* ordered Mo$_{0.25}$W$_{0.75}$O$_3$ (Pm): HISS (remark: doubtful: the cell and its end members may not have kept one structure) energy of mixing from WO3 and MoO3 in the Pbcm structure 2.793 meV/atom